LAK + Landauer transport gives the Σ61 (954)[-111] symmetric tilt grain boundary in fcc Ir (remark: the same calculation in r2SCAN missed its lab check) a RA product of 0.628 fΩ m², a mean electron reflection probability of 55.2 % and a ballistic Landauer conductance per unit area of 0.8797 ×10¹⁵ S/m². RPBE at r²SCAN's lattice gives an As atom occupying a Si lattice site paired with a B atom occupying a Si lattice site (AsSi–BSi) in low quartz (SiO2) (charge 0, C1 symmetry, local vibrational mode: the 3rd highest of 3, in a phonon gap) (remark: its lab check passed, but had no case like this; the structure may be metastable in r2SCAN) a vibrational frequency in the harmonic approximation of 910 cm⁻¹. RPBE on rescaled r²SCAN geometries predicts that a free-standing 0.67 nm thick (111) film of Ta (Im-3m) (7 atomic layers thick, [10-1] transport direction, T = 300 K) (remark: not checked against measurements; functionals differ widely on its moments) has a G_ball/W (ΔEF = -0.2 eV) of 5.96 G₀/nm, a G_ball/W (ΔEF = -0.1 eV) of 6.45 G₀/nm, a G_ball/W (ΔEF = +0.1 eV) of 6.46 G₀/nm and a G_ball/W (ΔEF = +0.2 eV) of 4.97 G₀/nm. ωB97M-V//ωB97X-D3(BJ) gives H loss from HNCO⁺ to give NCO⁺ in the gas phase (parent molecule: isocyanic acid) (remark: not checked against measurements) a reaction energy for dissociation at 0 K of 4.86 eV. r²SCAN+rVV10 predicts that a slab model of the tetragonal HfO2 (110) surface (P42/nmc, free-standing, 4 cation layers) (hkl relative to a 3.6 Å × 3.6 Å × 5.2 Å cell, unpassivated, symmetry enforced) (remark: not checked against measurements; keeps its phase only while its symmetry is held; the k-mesh can miss a band edge) has an ionisation potential averaged over the two faces of 7.45 eV, a mean electron affinity of the two faces of 3.71 eV and a calculated band gap (counting any surface states) of 3.74 eV. r2SCAN meta-GGA gives a Br atom occupying a N lattice site (BrN) in β-Si3N4 (Wyckoff position 2c, coordinated by 3 Si at an average distance of 1.73 Å) an unpaired electron number in the q = +2 state of 0.0, an unpaired electron number in the q = +1 state of 1, an unpaired electron number in the q = 0 state of 0.0 and a m_loc(Br), q = +1, PAW-sphere projection of 0.00 μ_B. RPBE//r²SCAN+rVV10 predicts that the reaction InCl3(THF)2* + 3 H* (on O) → In vacancy holding 3 H + InCl3(THF)2(g) at a top In atom (originally bonded to 5 O) on bare bixbyite In2O3(111) (1.78 nm² cell) (remark: not checked against measurements; a state may be metastable) has an E_des of the etch product of -0.08 eV. transition-state theory on r²SCAN+rVV10 predicts that the reaction Mg-O + H2O → Mg-OH + H-O of one molecule with one Mg-O bond in amorphous CaMgSi2O6 (at one 1.91 Å bond picked as typical, with the attacked Mg bonded to 4 O, and the leaving O to 1 Si, 1 Mg and 1 Ca at angles of 98° and 142° to the bond) (remark: not checked against measurements; a learned potential made the glass; other bonds change too; includes the molecule's move from another atom, where it may react more easily; the attacked bond doesn't fully break; no tunnelling or back reaction) has a log10 of the frequency factor in s⁻¹ at 25 °C, zero-point term included of 13.3, a log10 of the frequency factor in s⁻¹ at 400 °C, zero-point term included of 13.4 and a log10 of the frequency factor in s⁻¹ at 900 °C, zero-point term included of 13.6. r²SCAN with HSE06 band edges gives an interstitial Cl atom (Cl_i) in InN (remark: a lower state may be missing; this method missed its lab check) a most positive thermodynamically stable charge state of 1 e and a minimum stable charge state of 0.00 e. r2SCAN meta-GGA gives a Ga atom (neighbours O at 1.85, 1.85 and 1.85 Å; nearest metal Zn at 3.01 Å; 2.0 Å from the defect) with the most spin in its sphere at an O vacancy (charge +1; the missing O was bonded to 3 Ga; nearest metals Ga at 1.8 Å, Ga at 2.0 Å, Ga at 2.1 Å, Zn at 3.3 Å and Zn at 3.6 Å) in amorphous Ga-Zn oxide (Ga:Zn = 1:1) (remark: not checked against measurements; a learned potential made the glass; this method's Ga and In couplings were 30 to 70% too small in two measured radicals; the isotropic part lacks core polarization; this form is never the stable one in HSE06) an isotropic hyperfine coupling a_iso of gallium-69 of 2089 MHz, a smallest-magnitude principal value of the ⁶⁹Ga hyperfine tensor of 2017 MHz, an intermediate-magnitude ⁶⁹Ga A-tensor principal component of 2019 MHz and a ⁶⁹Ga HFC tensor principal value of greatest magnitude of 2233 MHz. r2SCAN meta-GGA gives an O atom (neighbours Ga at 1.97 Å (which has 6 O), Ga at 2.00 Å (5 O), In at 2.11 Å (6 O), In at 2.30 Å (5 O); 3.09 Å from the defect) at an O vacancy (charge +1; the missing O was bonded to 1 In, 2 Ga and 1 Zn; nearest metals In at 2.1 Å, Ga at 2.4 Å, Zn at 2.6 Å, Ga at 2.8 Å and Zn at 3.2 Å) in amorphous InGaZnO_x (In/Ga/Zn molar ratio 1/4/1) (remark: not checked against measurements; a learned potential made the glass; this form is never the stable one in HSE06) a ¹⁷O Fermi contact term of -40.8 MHz, a smallest-magnitude ¹⁷O A-tensor principal component of -33.6 MHz, a principal value of A(¹⁷O) with the second-largest magnitude of -33.7 MHz and a largest-magnitude ¹⁷O A-tensor principal component of -55.3 MHz. binary-encounter-Bethe (BEB) theory on Hartree-Fock orbitals with an ωB97M-V threshold gives gaseous InH(OH) (name: hydrido(hydroxo)indium) (remark: not checked against measurements) a total electron-impact ionization cross section at the peak of 6.33 Å² and a position of the maximum in the electron ionisation cross-section of 82 eV. r²SCAN+rVV10 predicts that dangling bond on a silicon atom with two Si and one O nearest neighbors, in the vicinity of the HfO2/Si(001) interface (0.4 Å into the Si from interface 1, the upper (001) face of Si against HfO2, total charge 0, reaction: Si• + H2O → Si-OH + H) (remark: one path at one site in one model; the released atom ends up bonded, not free; not checked against measurements) has a forward activation energy of 1.30 eV, a reverse energy barrier of 1.62 eV and a reaction energy, ΔE of -0.32 eV. DFT (PBEsol) gives 211 MAX phase Ta2AlC (at the r2SCAN equilibrium geometry) a Fermi velocity averaged over the Fermi surface of 6.57 ×10⁵ m/s. r²SCAN on r²SCAN+rVV10 geometries predicts that a surface Co atom (bonded to 7 Si, and to 2 C of the adsorbate; 0.6 Å below the adsorbate-free surface's top heavy atom) beside intact adsorbed C2H2 on clean CoSi2(111) surface with Si–Co–Si trilayer termination (surface concentration Γ = 0.91 nm⁻²) has a ground-state q_Bader(Co) of -0.75 e and a Co Bader charge (core-hole state, incl. hole charge) of -0.55 e. LC-ωPBE-D3(BJ)/SMD//B3LYP-D4 predicts that the aqueous cleavage of the Zn-O bond of Zn(OH)(H2O)2-OGa(OH)2(H2O) (a cluster model of an oxide of In, Ga, Zn or Sn, such as IGZO or ITO) by oxalic acid (3 further explicit waters, etchant at 1 mol/L, a path on which the metal first binds the new group) (remark: this method missed its lab check; the metal has fewer neighbors than in many solids, so may react far more easily than its film; the metal may hold too few waters; ωB97M-V's barriers on metals are below measured ones; forms with a further bridge, which can be much lower, were left out) has a Gibbs free energy barrier at 25 °C (largest rise from the reactants or any preceding minimum) of 26.6 kJ/mol and a log10(k_Eyring/s⁻¹) per bond at 25 °C with 1 mol/L etchant of 8.1.